* La2AgAu4Al3 (P-4m2): r2SCAN meta-GGA minimum Au–Al interatomic distance 2.49 Å, minimum Ag–Au interatomic distance 2.70 Å, minimum La–Au interatomic distance 3.38 Å
* tetragonal PdScY2O (P4/mmm): r2SCAN meta-GGA minimum Sc–O interatomic distance 2.09 Å, minimum Y–O interatomic distance 2.40 Å, minimum Y–Pd interatomic distance 3.18 Å
* AuNp2I8 (P-1): r²SCAN+rVV10 minimum Au–I interatomic distance 2.58 Å, minimum Np–I interatomic distance 2.91 Å
* monoclinic HfAg2S3 (C2/m): r2SCAN meta-GGA minimum Hf–S interatomic distance 2.54 Å, minimum Ag–S interatomic distance 2.63 Å
* rhombohedral NdSb5O12 (R-3m): r2SCAN meta-GGA minimum Sb–O interatomic distance 1.98 Å, minimum Nd–O interatomic distance 2.66 Å
* LiTlPaCl6 (P-31c): r²SCAN+rVV10 minimum Li–Cl interatomic distance 2.58 Å, minimum Pa–Cl interatomic distance 2.65 Å, minimum Tl–Cl interatomic distance 3.15 Å
* Ho5O4(TeO3)2Cl3 (C2/m): r2SCAN meta-GGA minimum Te–O interatomic distance 1.82 Å, minimum Ho–O interatomic distance 2.13 Å, minimum Ho–Cl interatomic distance 2.84 Å
* tetragonal RhRb4SbCl12 (P4/mmm): r²SCAN+rVV10 minimum Rh–Cl interatomic distance 2.36 Å, minimum Sb–Cl interatomic distance 2.39 Å, minimum Rb–Cl interatomic distance 3.32 Å
* monoclinic Fe2TaB2 (P21/m): r2SCAN meta-GGA nearest-neighbour spacing d(B–B) 1.82 Å, minimum Fe–B interatomic distance 2.00 Å, minimum Ta–B interatomic distance 2.47 Å
* monoclinic In5Ir2Hf4 (P2/m): r2SCAN meta-GGA minimum Hf–Ir interatomic distance 2.68 Å, minimum Ir–In interatomic distance 2.85 Å, nearest-neighbour spacing d(In–In) 2.98 Å
* Li2Ti2RhIrGa2 (P-4m2): r2SCAN meta-GGA minimum Li–Ga interatomic distance 2.62 Å, minimum Li–Ti interatomic distance 2.62 Å, minimum Rh–Ga interatomic distance 2.62 Å, minimum Ti–Ir interatomic distance 2.62 Å
* monoclinic AuPdSr (C2/m): r2SCAN meta-GGA nearest-neighbour spacing d(Pd–Pd) 2.67 Å, minimum Pd–Au interatomic distance 2.70 Å, minimum Sr–Pd interatomic distance 3.20 Å
* tetragonal CuPtSrGe2 (I-4m2): r2SCAN meta-GGA minimum Cu–Ge interatomic distance 2.50 Å, minimum Pt–Ge interatomic distance 2.50 Å, minimum Sr–Ge interatomic distance 3.33 Å
* Tl3PrPm2Te6 (C2/m): r²SCAN+rVV10 minimum Pm–Te interatomic distance 3.16 Å, minimum Pr–Te interatomic distance 3.19 Å, minimum Tl–Te interatomic distance 3.42 Å
* YAm2TaO6 (P21/c): r2SCAN meta-GGA minimum Ta–O interatomic distance 2.01 Å, minimum Y–O interatomic distance 2.25 Å, minimum Am–O interatomic distance 2.47 Å
* rhombohedral Pd6Te (R-3m): r2SCAN meta-GGA nearest-neighbour spacing d(Pd–Pd) 2.58 Å, minimum Pd–Te interatomic distance 2.69 Å
* cubic Co4ScCa (F-43m): r2SCAN meta-GGA nearest-neighbour spacing d(Co–Co) 2.47 Å, minimum Ca–Co interatomic distance 2.92 Å, minimum Sc–Co interatomic distance 2.92 Å
* orthorhombic HfCuBiS4 (Imma): r2SCAN meta-GGA minimum Cu–S interatomic distance 2.31 Å, minimum Hf–S interatomic distance 2.54 Å, minimum Bi–S interatomic distance 2.77 Å
* triclinic MnH2I4 (P-1): r²SCAN+U+rVV10 minimum H–I interatomic distance 1.66 Å, minimum Mn–I interatomic distance 2.86 Å
* orthorhombic InAgSr (Imm2): r2SCAN meta-GGA minimum Ag–In interatomic distance 2.87 Å, minimum Sr–Ag interatomic distance 3.38 Å, minimum Sr–In interatomic distance 3.41 Å
* tetragonal HgRu2Lu3 (P4/mmm): r2SCAN meta-GGA minimum Lu–Ru interatomic distance 2.83 Å, minimum Lu–Hg interatomic distance 3.16 Å
* triclinic Pa4CrO10 (P-1): r2SCAN meta-GGA minimum Cr–O interatomic distance 2.16 Å, minimum Pa–O interatomic distance 2.21 Å
* Hf4ZrRh5 (P4/mmm): r2SCAN meta-GGA minimum Hf–Rh interatomic distance 2.75 Å, minimum Zr–Rh interatomic distance 2.95 Å
* BaSrTi2N4 (P4mm): r2SCAN meta-GGA minimum Ti–N interatomic distance 1.81 Å, minimum Ba–N interatomic distance 2.73 Å, minimum Sr–N interatomic distance 2.78 Å
* tetragonal Mn8N (P42/mnm): r2SCAN meta-GGA minimum Mn–N interatomic distance 1.92 Å, nearest-neighbour spacing d(Mn–Mn) 2.59 Å
* monoclinic RhCuAg2O4 (P2/m): r2SCAN meta-GGA minimum Cu–O interatomic distance 2.00 Å, minimum Rh–O interatomic distance 2.02 Å, minimum Ag–O interatomic distance 2.08 Å
* monoclinic AuAg2IrBa8 (P2/m): r2SCAN meta-GGA minimum Ba–Ir interatomic distance 3.05 Å, minimum Ba–Au interatomic distance 3.27 Å, minimum Ba–Ag interatomic distance 3.34 Å
* orthorhombic TlNaSe (Pnma): r²SCAN+rVV10 minimum Na–Se interatomic distance 2.83 Å, minimum Tl–Se interatomic distance 3.00 Å
* RbLi2Be2H7 (Pnma): r2SCAN meta-GGA minimum Be–H interatomic distance 1.41 Å, minimum Li–H interatomic distance 1.81 Å, minimum Rb–H interatomic distance 2.81 Å
* orthorhombic InAgGeS3 (Cmcm): r2SCAN meta-GGA minimum Ag–S interatomic distance 2.42 Å, minimum Ge–S interatomic distance 2.45 Å, minimum In–S interatomic distance 2.59 Å
* UHf3N4 (R-3m): r2SCAN meta-GGA minimum Hf–N interatomic distance 2.21 Å, minimum U–N interatomic distance 2.48 Å
* Zr2MnZn3 (R-3m): r2SCAN meta-GGA nearest-neighbour spacing d(Zn–Zn) 2.60 Å, minimum Mn–Zn interatomic distance 2.61 Å, minimum Zr–Zn interatomic distance 3.04 Å